DFT results

Formula, Symmetry, System, Method, Remark, Result
rhombohedral Sc4Au3Ge, R-3m, "(10-10) surface, 6.8 Å slab", r2SCAN+SOC, doubtful: it includes the strain energy of another functional's geometry, surface energy 1.26 J/m²
Sc2IrPt, P4/mmm, -, LDA, doubtful, density of states within about 0.2 eV of the Fermi level 0.472 states/eV per atom
tetragonal InAl2As2Sb, I-4m2, "(100) surface, 8.5 Å slab", HSE06, -, electron affinity 3.87 eV
UOS, P4/nmm, "(100) surface, 7.5 Å film", r2SCAN, -, largest spin moment on one atom 2.191 μB
rhombohedral Co3Zn, R-3m, -, HISS, -, density of states within about 0.2 eV of the Fermi level 0.206 states/eV per atom; spin polarisation near the Fermi level -0.42 %; largest spin moment on one atom 2.239 μB
NbPd2, Immm, -, PBEsol, -, formation energy -0.46 eV per atom
monoclinic HfSe3, P2_1/m, "freestanding sheet, thickness 1 layer", LDA, -, electron affinity 5.04 eV
monoclinic CaMgO4, P2_1/c, -, r2SCAN, -, hole mass (harmonic mean over directions) 1.988 m_e; energy of mixing from MgO2 and CaO2 in the Pa-3 structure 22.55 meV/atom
rhombohedral ordered In0.25Al0.75P, R3m, "neutral P vacancy (site 2 of 4), 32 atoms/cell", r2SCAN, "doubtful: the moment doesn't fit the electron count, so bands are partly filled on this k-mesh", net spin moment of the cell 0.778 μB; largest spin moment on one atom 0.071 μB
orthorhombic Pd3Sb2, Ibam, "(010) surface, 21.7 Å slab", MACE-MPA-0 (machine-learned potential), -, surface energy 0.43 J/m²
Y3RhZn2, P4/mmm, "neutral Y vacancy (14-fold site), 24-atom cell, from the pure elements", r2SCAN, -, formation energy 2.33 eV
cubic TaCo2Ga, Fm-3m, "(110) surface, 6.2 Å slab", r2SCAN, -, density of states within about 0.2 eV of the Fermi level 0.553 states/eV per atom; spin polarisation near the Fermi level -10.11 %
hexagonal BaAu3Ga2, P6/mmm, "neutral Au vacancy, 36 atoms/cell", r2SCAN, -, density of states within about 0.4 eV of the Fermi level 0.435 states/eV per atom
monoclinic ordered PbSe0.75Te0.25, P2_1/m, "(001) surface, 10.1 Å slab", PBEsol, -, surface energy 0.41 J/m²
tetragonal Ti2Ir2Co2ZnAl, P-4m2, -, BEEF-vdW, -, density of states within about 0.4 eV of the Fermi level 0.412 states/eV per atom; spin polarisation near the Fermi level 53.70 %; largest spin moment on one atom 0.651 μB
PdGeSe3, C2/m, "I substituting for Se (site 1 of 3), 1 in 18", HSE06, doubtful: it includes the strain energy of another functional's geometry, substitution energy 1.41 eV